r2SCAN+D3(BJ)-ATM run on MgZnHgO3 (space group P2/m) finished: mixing energy relative to Zn2HgO3 and Mg2HgO3 in the R-3m structure = -1.998 meV per atom